Crystal; Space group; Theory; Remark; Result
Zn₂Cd₄S₃Se₃; P3m1; MGGAC; -; directionally averaged hole effective mass (harmonic mean) 0.551 mₑ
rubidium sodium phosphide RbNa₂P; Pmmn; r²SCAN; doubtful; directionally averaged hole effective mass (harmonic mean) 1.289 mₑ
Zn₄TeSe₃; Cm; PBEsol; -; "directionally averaged hole effective mass (harmonic mean) 0.333 mₑ; Voigt–Reuss–Hill shear modulus 9.41 GPa; Young's modulus E in the Hill approximation 25.44 GPa; highest zone-center phonon frequency of the computed cell 250.3 cm⁻¹; formation energy referenced to the I4/m phases of ZnSe and ZnTe 11.69 meV/atom; Poisson's ratio (Voigt–Reuss–Hill average) 0.351"
Pb₃CdSe₃Te; R3m; r²SCAN; -; directionally averaged hole effective mass (harmonic mean) 0.644 mₑ
cesium potassium gold chloride CsK₃AuCl₃; Pm3̄m; LDA; doubtful; directionally averaged hole effective mass (harmonic mean) 4.355 mₑ
LiNaSeO₄; F4̄3m; LAK; doubtful; directionally averaged hole effective mass (harmonic mean) 2.257 mₑ
VRbOBr₄; C2; HSE06; doubtful; directionally averaged hole effective mass (harmonic mean) 2.898 mₑ
In₂BN₂P; Imm2; r²SCAN; doubtful: the gap is so narrow that the bands may be inverted; directionally averaged hole effective mass (harmonic mean) 0.115 mₑ